Simulation summary

We ran RPBE//rev-vdW-DF2 on the reaction MoCp(NO)* → Mo(Cp)* + NO* on Mo(110) (remark: only an estimate, as no saddle converged) and found that its activation barrier from the adsorbed reactant is 0.86 eV. We ran PBEsol + Boltzmann transport with a constant relaxation time on beta-Mn-type Mo3Al2C (r2SCAN-relaxed structure) (remark: the same calculation in r2SCAN missed its lab check on Hall coefficients for a constant mean free path) and found that its ordinary weak-field Hall coefficient at 295 K (negative if electron-like) is 12.6 ×10⁻¹⁰ m³/C. When a Br atom (bonded to 3 Cu of the surface) of reacted SiBr4 (split into Br3Si (on Cu) and Br (on Cu)) on clean (111) surface of copper (at a coverage of 1.14/nm²) is calculated with r2SCAN ΔSCF on r2SCAN+rVV10 geometries (remark: its lab check passed, but had no case like this; other products may be lower), the core-level Br 3d5/2 binding energy (from the Fermi level, calibrated to one measured line) is 68.72 eV. We ran LDA on r2SCAN+rVV10 geometries on a free-standing SnO2(101) thin film (rutile, P42/mnm, 6 cation layers) (HCl coverage of 1 per 27 Å² on each side) (remark: not checked against measurements) and found that its surface energy (mean of both faces, relative to the crystal and free HCl at 0 K) is 0.4 J/m2, its energy relative to the bulk rutile (P42/mnm) phase and free HCl at 0 K is 111.3 meV per cation and its energy change from the bare film (per HCl taken up, negative if favorable) is -2.387 eV. When a surface Ru atom (bonded to 9 Ru, and to 2 C of the adsorbate; 0.2 Å above the adsorbate-free surface's top heavy atom) beside reacted tricarbonyl(1,3-cyclohexadiene)ruthenium (split into C8H8O2Ru (on Ru) and CO (on Ru)) on clean (0001) surface of ruthenium (at a coverage of 0.99/nm²) is calculated with r2SCAN ΔSCF on r2SCAN+rVV10 geometries (remark: its lab check passed, but had no case like this; other products may be lower), the core-level Ru 3d5/2 binding energy (from the Fermi level, calibrated to one measured line) is 279.75 eV, the core-level Ru 3d5/2 binding-energy shift (relative to the substrate's own line) is -0.24 eV, the initial-state part of the Ru 3d5/2 shift (relative to the substrate's own line) is -0.31 eV and the final-state (screening) part of the Ru 3d5/2 shift (relative to the substrate's own line) is 0.07 eV. When an O atom (bonded to 2 In and 1 Ga; 3.41 Å from the defect) at interstitial H (charge -1; as a hydroxyl; nearest metals In at 2.7 Å, In at 2.8 Å, In at 2.8 Å, Ga at 2.8 Å and Ga at 2.9 Å) in amorphous InGaZnO4 of low density (4.75 g/cm³) is calculated with DFT (r2SCAN) (remark: not checked against measurements; a learned potential made the glass; it may ionize in a larger cell; metals trap two of the electrons, and in HSE06 such forms are almost never as stable as charge +1; includes a lasting rearrangement of the glass; without the cell's charged background, about 0.2 eV higher per unit of positive charge; with the core hole its sign may differ), the initial-state O 1s binding-energy shift (relative to its element's mean in the defect-free film) is -0.48 eV and the initial-state O 1s binding-energy shift (relative to the same atom without the defect) is 0.07 eV. We ran RPBE on P substituting for Cu at the (211) twin boundary in θ-CuAl2 (1.36 solute atoms per nm²) (remark: not checked against measurements; may include another fault beside the boundary) and found that its segregation energy from the same sort of site in bulk CuAl2 (negative if bound) (most stable site) is -0.21 eV. We ran r2SCAN-D4//ωB97X-D3(BJ) on the gas-phase dissociative electron attachment e⁻ + InH2(hmds) → InH(hmds)⁻ + H (hmds: bis(trimethylsilyl)amido) (remark: not checked against measurements) and found that its thermochemical threshold energy at 0 K is 0.92 eV. When the point defect Y_{Al} in sapphire (alumina) (charge +1, spin 1/2, about C1 symmetry, nucleus: Al with 6 O at 1.84 to 1.98 Å, 1.88 Å from the atom with the most spin) is calculated with hybrid DFT (HSE06) (remark: the isotropic part lacks core polarization), the isotropic ²⁷Al hyperfine coupling a is -17.6 MHz and the axial ²⁷Al hyperfine coupling b (A∥ = a + 2b) is 0.89 MHz. We ran rev-vdW-DF2 on (CH3)3CNH* → (CH3)3CN* + H* on the Si-terminated tetragonal WSi2(112) surface (remark: not checked against measurements) and found that its reaction energy (each species adsorbed separately) is -0.16 eV. When the reaction SiH2Cl2(g) → SiH2Cl* + Cl* (dissociative adsorption; SiH2Cl goes to the Sn atom and Cl to the Si atom) at the two atoms of one dimer (bare Si and bare Sn) on Si(001)-(2×1) with all other surface sites capped by H (2.36 nm² simulation cell) is calculated with transition-state theory on RPBE//r2SCAN+rVV10 (remark: r2SCAN+rVV10 missed its lab check on barriers; a barrierless path may exist), the log10 of the rate of crossing the barrier in s⁻¹ (from the gas at 1 Torr, per free site, 400 °C) is -3.3, the log10 of the rate of crossing the barrier in s⁻¹ (from the gas at 1 Torr, per free site, 600 °C) is -2.2, the log10 of the rate of crossing the barrier in s⁻¹ (from the gas at 1 Torr, per free site, 800 °C) is -1.4 and the log10 of the rate of crossing the barrier in s⁻¹ (from the gas at 1 Torr, per free site, 1000 °C) is -0.9. We ran rev-vdW-DF2 on the reaction Ti(CH3CH(CH3)O)(CH3C(CH3)O)* → Ti(CH3CH(CH3)O)* + CH3C(CH3)O* on Al-terminated Al3Ti(110) (remark: this method puts whole depositions too far uphill; the program warned about an electronic state) and found that its reaction energy (each species adsorbed separately) is 1.06 eV. When the gas-phase dissociation ZnEt(NMe2)⁺ → Zn(NMe2) + C2H5⁺ is calculated with ωB97M-V//ωB97X-D3(BJ) (remark: not checked against measurements; a structure keeps a stray imaginary mode), the dissociation energy at 0 K is 3.71 eV. When an O atom (neighbours Zn at 1.93 Å (which has 3 O), Zn at 1.97 Å (4 O), Zn at 1.98 Å (3 O), Zn at 2.07 Å (4 O); 6.03 Å from the defect) at an O vacancy holding one H (charge 0; as H on metal; the missing O was bonded to 1 In, 1 Ga and 2 Zn; nearest metals Zn at 1.9 Å, Ga at 2.0 Å, In at 2.1 Å, Zn at 2.3 Å and Zn at 3.4 Å) in amorphous mixed oxide of indium, gallium and zinc in the atomic proportions 1:1:2 is calculated with HSE06 on r2SCAN geometries (remark: a learned potential made the glass; it may ionize in a larger cell; this form is never the stable one in HSE06), the net s spin on the atom (in its PAW sphere) is 0.006 electrons and the net p spin on the atom (in its PAW sphere) is 0.037 electrons. When an O atom (bonded to 3 In and 1 Zn; to 3 In without the defect; 2.72 Å from the defect) at an O vacancy holding one H (charge -1; as H on metal; the missing O was bonded to 3 In; nearest metals In at 1.9 Å, In at 2.2 Å, In at 2.4 Å, In at 2.5 Å and Ga at 3.6 Å) in amorphous mixed oxide of indium, gallium and zinc in the atomic proportions 5:1:6 is calculated with DFT (r2SCAN) (remark: such values missed their lab check; a learned potential made the glass; it may ionize in a larger cell; metals trap two of the electrons, and in HSE06 such forms are almost never as stable as charge +1; includes a lasting rearrangement of the glass), the quadrupole coupling C_Q of ¹⁷O is 1.86 MHz and the field-gradient asymmetry η is 0.82. We ran ωB97M-V with measured sublimation enthalpies on the reaction Ir(EtCp)(cod)(g) + 81/4 O2(g) → Ir(s) + 15 CO2(g) + 21/2 H2O(g) (cod: 1,5-cyclooctadiene) (remark: this method missed its lab check) and found that its reaction enthalpy at 298 K is -87.02 eV. When one He atom in amorphous SiO2 with one OH group per six Si atoms (Si36O75H6 model) (TS, bottleneck of a single cell, ring of 11 Si + 11 O, center 1.54 Å from nearest unperturbed host atom, min. contact He–H 1.78 Å) is calculated with r2SCAN+rVV10 (remark: the glass is a bond-switching model), the Bader charge of He is -0.02 e, the largest displacement of an atom of the glass is 0.39 Å and the strain energy of the glass is 0.06 eV. When the reaction SiFN(CH3)2* → N(CH3)2* + SiF* on Ni-terminated δ-Ni2Si(100) (axes b < a < c) is calculated with harmonic transition-state theory on optB88-vdW//rev-vdW-DF2 (remark: the same calculation in rev-vdW-DF2 missed its lab check on barriers), the log10 of the forward rate constant in s⁻¹ (200 °C) is 1.8, the log10 of the forward rate constant in s⁻¹ (300 °C) is 3.8, the log10 of the forward rate constant in s⁻¹ (400 °C) is 5.2 and the log10 of the backward rate constant in s⁻¹ (300 °C, per site at unit coverages) is 7.4. When the appearance of Br⁺ from gaseous VOBr2 under electron impact (co-products: VOBr + 2 e⁻) is calculated with B2GP-PLYP-D3(BJ)//ωB97X-D3(BJ) (remark: not checked against measurements), the thermochemical threshold energy at 0 K is 15.33 eV. We ran transition-state theory on ωB97M-V//r2SCAN+rVV10 on the reaction O-H* + Ti(NMe2)4 → O-Ti(NMe2)3* + HNMe2 (Ti(NMe2)4 = tetrakis(dimethylamido)titanium) at a full inhibitor layer of acetic acid (bound by AcOH + OH* → C2H3O2* + H2O; 3.4 per nm²), less one molecule per cell, on a-SiO2 slab with 4.1 surface OH per nm² (1.45 nm² periodic slab, gas held at 10 Pa) (remark: not checked against measurements; one patch of a glass that a learned potential made; the separated products may be too high; the slab has a lower form; with estimated vibrations) and found that its Arrhenius activation energy of desorption of the gaseous product (250 °C) is 0.66 eV and its log10 of the rate constant of desorption of the gaseous product in s⁻¹ (250 °C) is 12.4. We ran DFT (r2SCAN) on an O atom (of a hydroxyl; neighbours Zn at 2.10 Å (which has 4 O), In at 2.19 Å (6 O), In at 2.19 Å (5 O); H at 0.995 Å; 0.99 Å from the defect) at interstitial H (charge -1; as a hydroxyl; nearest metals In at 2.6 Å, Zn at 2.7 Å, In at 2.7 Å, In at 2.7 Å and In at 2.8 Å) in amorphous mixed oxide of indium, gallium and zinc in the atomic proportions 2:1:2 (remark: not checked against measurements; a learned potential made the glass; it may ionize in a larger cell; metals trap two of the electrons, and in HSE06 such forms are almost never as stable as charge +1; includes a lasting rearrangement of the glass; without the cell's charged background, about 0.2 eV higher per unit of positive charge; with the core hole its sign may differ) and found that its initial-state O 1s binding-energy shift (relative to its element's mean in the defect-free film) is 0.57 eV and its initial-state O 1s binding-energy shift (relative to the same atom without the defect) is 1.39 eV. We ran r2SCAN+rVV10 on a substrate-free Hf0.5Zr0.5O2 film with a thickness of 8 cation layers, cut parallel to the (101) plane of the polar Pca21 crystal (polar along c, Hf and Zr ordered in alternate layers, positive face with 3 adsorbed H2O minus 1 H⁺, negative face with 3 adsorbed H2O plus 1 H⁺, all per 37 Å²) (remark: not checked against measurements) and found that its mean cation Bader charge in cation layer 7 (counted from the polarization's positive face) is 2.68 e and its mean cation Bader charge in cation layer 8 (counted from the polarization's positive face) is 2.66 e. When the reaction Al* + 3 F* + pyridine(g) → Al vacancy + AlF3(py)(g) (py = pyridine) at a top Al atom (originally bonded to 5 F) on α-AlF3(01-12) at its fivefold site (1.92 nm² cell) is calculated with RPBE//r2SCAN+rVV10 (remark: not checked against measurements), the overall reaction energy per atom removed is 1.70 eV. We ran rev-vdW-DF2 on tantalum incorporated at one Si lattice site 1.5 Å beneath the CoSi2(111) surface (Si-terminated) and found that its height of Ta above the clean surface's top atoms is -1.28 Å, its displacement of Ta from the lattice site is 0.18 Å, its distance from Ta to the nearest Co is 2.35 Å, its distance from Ta to the nearest Si is 2.64 Å, its Bader charge of Ta is 1.15 e and its largest displacement of a host atom is 0.18 Å. We ran r2SCAN with spin–orbit coupling + Boltzmann transport with a constant mean free path on SrPt2As2 (space group P21/c) (r²SCAN geometry, b < c < a setting) (remark: the same calculation in r2SCAN missed its lab check; a component's sign depends on the scattering that is assumed; so anisotropic that a polycrystal's value can lie far from the mean) and found that its ordinary weak-field Hall coefficient at 295 K (negative if electron-like) (averaged over directions) is 0.817 ×10⁻¹⁰ m³/C. We ran ωB97M-V without VV10//ωB97X-D3(BJ) on gaseous As(OEt)2 (name: diethoxoarsenic) and found that its dipole moment is 1.04 D. When one Cl2 molecule in hydrogenated amorphous carbon (a-C:H) with 36% H (modelled as C96H54) (at one cell's lowest site, centred 1.5 Å from the nearest atom of the undisturbed glass, closest contact Cl to H 2.18 Å) is calculated with r2SCAN on r2SCAN+rVV10 geometries (remark: not checked against measurements; the glass is a bond-switching model; for the intact gas, which may also react with the glass), the solution energy (from the free gas, negative if bound) is 2.03 eV. We ran LDA + Landauer transport on the Mo(110)/Cu(111) (bcc/fcc) contact with an interlayer of 28.4 O atoms per nm² (written bottom/top, 11:14 surface unit cells matched, mismatch strain up to 1.7%, each crystal twisted by 4° from the previous one (close-packed rows)) (remark: the same calculation in r2SCAN missed its lab check on sharp joins of pure metals; an idealized interface; its magnetic state is unsure) and found that its specific resistance of one spin channel alone (spin up) is 8.84 fΩ m² and its specific resistance of one spin channel alone (spin down) is 8.84 fΩ m². When the reaction of adsorbed H2O with adsorbed O to give 2 adsorbed OH on W(110) is calculated with RPBE//rev-vdW-DF2 (remark: not checked against measurements), the reaction energy (each species adsorbed separately) is 0.22 eV. When Se on Si's site at the double Shockley stacking fault (6,2) on (0001) in SiC (space group P63mc) (4H polytype, Zhdanov numbers counted towards the Si face, charge 0) is calculated with r2SCAN (VASP), the Bader charge of Se (on the site nearest the fault plane) is 0.5 e, the shortest Se-C distance (on the site nearest the fault plane) is 1.947 Å, the displacement of Se off its site (on the site nearest the fault plane) is 0.48 Å, the Bader charge of Se (far from the fault) is 0.7 e, the shortest Se-C distance (far from the fault) is 1.989 Å and the displacement of Se off its site (far from the fault) is 0.05 Å. We ran HSE06-D3(BJ)//r2SCAN+rVV10 on the etch step (*Ge)(*GeH)2GeH + H2O(g) → (*Ge)(*GeH)2Ge(OH) + H2(g) (H2O replacing H) on H-covered Ge(110) with one adatom bound to each topmost Ge (lateral cell size: 1.36 nm²) (remark: r2SCAN+rVV10 missed its lab check on barriers) and found that its activation barrier (from the adsorbed state) is 1.87 eV, its transition-state energy (relative to the separated reactants) is 1.74 eV, its reverse barrier (from the adsorbed products) is 1.72 eV and its overall barrier (largest rise from any state to a later one, desorption included) is 1.87 eV. We ran hybrid DFT (HSE06) on V_O near the Al2O3/GaN(0001) interface (interface 1, GaN (0001) (Ga face)/amorphous Al2O3, d = 4.8 Å into the Al2O3, site bonded to 3 Al atoms) (remark: one site in one model; a metastable level; not converged with the cell's size; a lower structure may be missing; this method missed its lab check) and found that its transition level above valence band of GaN (+2/+1) is 2.52 eV, its transition level below conduction band of GaN (+2/+1) is 0.69 eV, its transition level above valence band of amorphous Al2O3 (+2/+1) is 3.45 eV and its transition level below conduction band of amorphous Al2O3 (+2/+1) is 1.99 eV.